{"compound": "tetrataenite (NiFe)", "system": "ε_biax = +1.5% in the (001) plane", "method": "GGA-PBE", "net moment [μB per atom]": 1.64, "experiment": "unstrained Fe0.5Ni0.5 (alloy, Fm-3m): saturation moment per atom 1.56 μB (single crystal, 300 K, disordered, volume magnetization)"}
{"compound": "SrPbTi2O6", "space_group": "P4mm", "method": "HSE03", "theoretical smallest direct gap [eV]": 3.301}
{"compound": "AgCrTe2", "space_group": "No. 160", "system": "ε_biax = +3% in the (0001) plane", "method": "GGA-PBE", "volume [Å³ per atom]": 27.4}
{"compound": "BaSrHf2O6", "space_group": "No. 123", "system": "ε_biax = +1% in the (001) plane", "method": "GGA-PBE", "theoretical band gap [eV]": 3.58}
{"compound": "CsPb4As3", "space_group": "No. 123", "method": "GGA-PBEsol", "volume [Å³ per atom]": 33.9}
{"compound": "TaWMo4P6", "space_group": "No. 25", "system": "ε_biax = +1.6% in the (010) plane", "method": "GGA-PBE", "theoretical band gap [eV]": 0.00}
{"compound": "In4PAs3", "space_group": "No. 160", "system": "at 4 GPa", "method": "GGA-PBEsol", "remark": "doubtful: the gap is so narrow that the bands may be crossed or inverted", "theoretical smallest direct gap [eV]": 0.090}
{"compound": "Zr2VRu3Si3", "space_group": "Amm2", "system": "+1% biaxial strain in the (001) plane", "method": "GGA-PBEsol", "longest distance from V to its first shell of neighbours [Å]": 3.029, "strain normal to the (001) plane [%]": -0.788}